{"formula": "Al2Y", "sg": "Fd-3m, No. 227", "case": "Al_Y center", "xc": "RPBE + dilute-defect thermodynamics", "remark": "not checked against measurements", "effective defect formation energy E_f,eff from the local Arrhenius slope of concentration at 300 °C, stoichiometric compound [eV]": 1.61, "apparent defect formation energy at 300 °C, 0.2 at.% excess Al [eV]": 0.00, "apparent defect formation energy at 300 °C, 0.2 at.% excess Y [eV]": 3.35}
{"formula": "Al2Sc", "sg": "Fd-3m, No. 227", "case": "Sc_i center, Sc-Sc dumbbell on Sc's site, oriented about ⟨1-10⟩", "xc": "r²SCAN + dilute-defect thermodynamics", "remark": "not checked against measurements", "effective defect formation energy E_f,eff from the local Arrhenius slope of concentration at 300 °C, stoichiometric compound [eV]": 5.42, "apparent defect formation energy at 300 °C, 0.2 at.% excess Al [eV]": 6.48, "apparent defect formation energy at 300 °C, 0.2 at.% excess Sc [eV]": 4.37}
{"formula": "Os2Al3", "sg": "I4/mmm, No. 139", "case": "Os_i center, in an open site, not as a dumbbell, lowest such form found", "xc": "r²SCAN + dilute-defect thermodynamics", "remark": "not checked against measurements; uses lower magnetic states in which it wasn't relaxed", "effective defect formation energy E_f,eff from the local Arrhenius slope of concentration at 300 °C, stoichiometric compound [eV]": 7.18, "apparent defect formation energy at 300 °C, 0.2 at.% excess Al [eV]": 7.98, "apparent defect formation energy at 300 °C, 0.2 at.% excess Os [eV]": 6.38}
{"formula": "Al3Ni", "sg": "Pnma, No. 62", "case": "Al_Ni center", "xc": "PBEsol + dilute-defect thermodynamics", "remark": "not checked against measurements", "effective defect formation energy E_f,eff from the local Arrhenius slope of concentration at 300 °C, stoichiometric compound [eV]": 1.61, "apparent defect formation energy at 300 °C, 0.2 at.% excess Al [eV]": 0.20, "apparent defect formation energy at 300 °C, 0.2 at.% excess Ni [eV]": 2.66}
{"formula": "Al2Ti", "sg": "Cmmm, No. 65", "case": "Al_i center, Al-Al dumbbell on Al's site, oriented about ⟨100⟩, with the a axis shorter than b", "xc": "r²SCAN + dilute-defect thermodynamics", "remark": "not checked against measurements; uses lower magnetic states in which it wasn't relaxed", "effective defect formation energy E_f,eff from the local Arrhenius slope of concentration at 300 °C, stoichiometric compound [eV]": 3.86, "apparent defect formation energy at 300 °C, 0.2 at.% excess Al [eV]": 3.47, "apparent defect formation energy at 300 °C, 0.2 at.% excess Ti [eV]": 4.25}
{"formula": "Pt2Al3", "sg": "P-3m1", "case": "interstitial Pt, in an open site, not as a dumbbell, lowest such form found", "xc": "PBEsol + dilute-defect thermodynamics", "remark": "not checked against measurements", "effective defect formation energy E_f,eff from the local Arrhenius slope of concentration at 300 °C, stoichiometric compound [eV]": 1.21, "apparent defect formation energy at 300 °C, 0.2 at.% excess Al [eV]": 2.22, "apparent defect formation energy at 300 °C, 0.2 at.% excess Pt [eV]": 0.00}
{"formula": "Rh2Si", "sg": "Pnma, No. 62", "case": "Rh_i center, Rh-Rh dumbbell on Rh's site, oriented about ⟨010⟩", "xc": "RPBE + dilute-defect thermodynamics", "remark": "not checked against measurements", "effective defect formation energy E_f,eff from the local Arrhenius slope of concentration at 300 °C, stoichiometric compound [eV]": 3.86, "apparent defect formation energy at 300 °C, 0.2 at.% excess Rh [eV]": 3.41, "apparent defect formation energy at 300 °C, 0.2 at.% excess Si [eV]": 4.71}
{"formula": "PdAl", "sg": "P213, No. 198", "case": "Pd_i center, in an open site, not as a dumbbell, lowest such form found", "xc": "RPBE + dilute-defect thermodynamics", "remark": "not checked against measurements", "effective defect formation energy E_f,eff from the local Arrhenius slope of concentration at 300 °C, stoichiometric compound [eV]": 3.10, "apparent defect formation energy at 300 °C, 0.2 at.% excess Al [eV]": 3.82, "apparent defect formation energy at 300 °C, 0.2 at.% excess Pd [eV]": 2.38}
{"formula": "NiSi", "sg": "Pnma", "case": "Ni on Si's site", "xc": "r²SCAN + dilute-defect thermodynamics", "remark": "not checked against measurements", "effective defect formation energy E_f,eff from the local Arrhenius slope of concentration at 300 °C, stoichiometric compound [eV]": 1.76, "apparent defect formation energy at 300 °C, 0.2 at.% excess Ni [eV]": -0.01, "apparent defect formation energy at 300 °C, 0.2 at.% excess Si [eV]": 4.22}
{"formula": "Al3Zr", "sg": "Pm-3m", "case": "Al vacancy", "xc": "PBEsol + dilute-defect thermodynamics", "remark": "the same calculation in r2SCAN missed its lab check on diffusion in compounds", "effective defect formation energy E_f,eff from the local Arrhenius slope of concentration at 300 °C, stoichiometric compound [eV]": 0.71, "apparent defect formation energy at 300 °C, 0.2 at.% excess Al [eV]": 0.96, "apparent defect formation energy at 300 °C, 0.2 at.% excess Zr [eV]": 0.49}
{"formula": "CaSi2", "sg": "R-3m, No. 166", "case": "Si_Ca center", "xc": "RPBE + dilute-defect thermodynamics", "remark": "not checked against measurements", "effective defect formation energy E_f,eff from the local Arrhenius slope of concentration at 300 °C, stoichiometric compound [eV]": 1.62, "apparent defect formation energy at 300 °C, 0.2 at.% excess Ca [eV]": 4.05, "apparent defect formation energy at 300 °C, 0.2 at.% excess Si [eV]": 0.40}
{"formula": "Al6Re", "sg": "Cmcm, No. 63", "case": "Al_i center, Al-Al dumbbell on Al's site, oriented about ⟨1-12⟩", "xc": "PBEsol + dilute-defect thermodynamics", "remark": "not checked against measurements", "effective defect formation energy E_f,eff from the local Arrhenius slope of concentration at 300 °C, stoichiometric compound [eV]": 1.35, "apparent defect formation energy at 300 °C, 0.2 at.% excess Al [eV]": 1.17, "apparent defect formation energy at 300 °C, 0.2 at.% excess Re [eV]": 1.61}
{"formula": "Al3Li", "sg": "Pm-3m, No. 221", "case": "Al_i center, in an open site, not as a dumbbell, lowest such form found", "xc": "PBEsol + dilute-defect thermodynamics", "remark": "not checked against measurements", "effective defect formation energy E_f,eff from the local Arrhenius slope of concentration at 300 °C, stoichiometric compound [eV]": 2.56, "apparent defect formation energy at 300 °C, 0.2 at.% excess Al [eV]": 2.55, "apparent defect formation energy at 300 °C, 0.2 at.% excess Li [eV]": 2.58}
{"formula": "Al8Mo3", "sg": "C2/m, No. 12", "case": "Al_Mo center, site of multiplicity 4 and symmetry m, cell with β = 101°", "xc": "PBEsol + dilute-defect thermodynamics", "remark": "not checked against measurements", "effective defect formation energy E_f,eff from the local Arrhenius slope of concentration at 300 °C, stoichiometric compound [eV]": 1.83, "apparent defect formation energy at 300 °C, 0.2 at.% excess Al [eV]": 0.00, "apparent defect formation energy at 300 °C, 0.2 at.% excess Mo [eV]": 3.54}
{"formula": "Ni2Si", "sg": "Pnma, No. 62", "case": "V_Si center", "xc": "r²SCAN + dilute-defect thermodynamics", "remark": "this method missed its lab check on diffusion in compounds", "effective defect formation energy E_f,eff from the local Arrhenius slope of concentration at 300 °C, stoichiometric compound [eV]": 0.97, "apparent defect formation energy at 300 °C, 0.2 at.% excess Ni [eV]": 0.39, "apparent defect formation energy at 300 °C, 0.2 at.% excess Si [eV]": 2.71}
{"formula": "ZrSi", "sg": "Cmcm", "case": "Zr on Si's site paired with interstitial Si, lowest such form found", "xc": "RPBE + dilute-defect thermodynamics", "remark": "not checked against measurements", "effective defect formation energy E_f,eff from the local Arrhenius slope of concentration at 300 °C, stoichiometric compound [eV]": 7.63, "apparent defect formation energy at 300 °C, 0.2 at.% excess Si [eV]": 9.07, "apparent defect formation energy at 300 °C, 0.2 at.% excess Zr [eV]": 5.53}
{"formula": "LaSi2", "sg": "I41/amd, No. 141", "case": "Si_La center", "xc": "PBEsol + dilute-defect thermodynamics", "remark": "not checked against measurements", "effective defect formation energy E_f,eff from the local Arrhenius slope of concentration at 300 °C, stoichiometric compound [eV]": 1.15, "apparent defect formation energy at 300 °C, 0.2 at.% excess La [eV]": 4.24, "apparent defect formation energy at 300 °C, 0.2 at.% excess Si [eV]": 0.00}
{"formula": "TaSi2", "sg": "P6222, No. 180", "case": "Ta_Si center", "xc": "RPBE + dilute-defect thermodynamics", "remark": "not checked against measurements", "effective defect formation energy E_f,eff from the local Arrhenius slope of concentration at 300 °C, stoichiometric compound [eV]": 3.08, "apparent defect formation energy at 300 °C, 0.2 at.% excess Si [eV]": 5.74, "apparent defect formation energy at 300 °C, 0.2 at.% excess Ta [eV]": 0.00}
{"formula": "Cu3Al", "sg": "Pmmn", "case": "Cu on Al's site, with the a axis shorter than b", "xc": "PBEsol + dilute-defect thermodynamics", "remark": "not checked against measurements", "effective defect formation energy E_f,eff from the local Arrhenius slope of concentration at 300 °C, stoichiometric compound [eV]": 0.39, "apparent defect formation energy at 300 °C, 0.2 at.% excess Al [eV]": 0.77, "apparent defect formation energy at 300 °C, 0.2 at.% excess Cu [eV]": 0.01}
{"formula": "NiAl", "sg": "Pm-3m, No. 221", "case": "Al_Ni antisite paired with an Ni interstitial, lowest such form found", "xc": "PBEsol + dilute-defect thermodynamics", "remark": "not checked against measurements", "effective defect formation energy E_f,eff from the local Arrhenius slope of concentration at 300 °C, stoichiometric compound [eV]": 5.41, "apparent defect formation energy at 300 °C, 0.2 at.% excess Al [eV]": 4.75, "apparent defect formation energy at 300 °C, 0.2 at.% excess Ni [eV]": 5.75}
{"formula": "Pd2Al3", "sg": "P-3m1", "case": "Al vacancy, site of multiplicity 2 and symmetry 3m.", "xc": "r²SCAN + dilute-defect thermodynamics", "remark": "this method missed its lab check on diffusion in compounds", "effective defect formation energy E_f,eff from the local Arrhenius slope of concentration at 300 °C, stoichiometric compound [eV]": 2.38, "apparent defect formation energy at 300 °C, 0.2 at.% excess Al [eV]": 2.61, "apparent defect formation energy at 300 °C, 0.2 at.% excess Pd [eV]": 1.98}
{"formula": "CuAl", "sg": "C2/m", "case": "Cu on Al's site, site of multiplicity 4 and symmetry m, lowest such form found, cell with β = 125°", "xc": "RPBE + dilute-defect thermodynamics", "remark": "not checked against measurements", "effective defect formation energy E_f,eff from the local Arrhenius slope of concentration at 300 °C, stoichiometric compound [eV]": 0.62, "apparent defect formation energy at 300 °C, 0.2 at.% excess Al [eV]": 1.13, "apparent defect formation energy at 300 °C, 0.2 at.% excess Cu [eV]": 0.28}
{"formula": "Cu2Al3", "sg": "P-3m1, No. 164", "case": "Al_Cu center", "xc": "PBEsol + dilute-defect thermodynamics", "remark": "not checked against measurements", "effective defect formation energy E_f,eff from the local Arrhenius slope of concentration at 300 °C, stoichiometric compound [eV]": 1.44, "apparent defect formation energy at 300 °C, 0.2 at.% excess Al [eV]": 1.38, "apparent defect formation energy at 300 °C, 0.2 at.% excess Cu [eV]": 1.49}
{"formula": "Al2Lu", "sg": "Fd-3m, No. 227", "case": "Al_Lu center", "xc": "PBEsol + dilute-defect thermodynamics", "remark": "not checked against measurements", "effective defect formation energy E_f,eff from the local Arrhenius slope of concentration at 300 °C, stoichiometric compound [eV]": 1.50, "apparent defect formation energy at 300 °C, 0.2 at.% excess Al [eV]": 0.00, "apparent defect formation energy at 300 °C, 0.2 at.% excess Lu [eV]": 2.99}